First-principles data

Q: What does MACE-MPA-0 (machine-learned potential) give for Hf4C (Pm-3m, #221) (remark: without LO-TO splitting)?
A: The highest zone-center phonon frequency is 422 cm-1.